## LaO8Ta2Y (P2), 1/1 superlattice
rev-vdW-DF2 results
calculated band-gap energy: 4.0 eV

## GaSn2Zr (I4/mmm)
rSCAN results
calculated band-gap energy: 0.0 eV